## Bi2SrO4 [C2/m, No. 12], Y-on-Sr substitution (Y_Sr), on 1 of 4 sublattice sites
rev-vdW-DF2 results
remark: doubtful: it includes the strain energy of another functional's geometry
substitution energy: -1.0 eV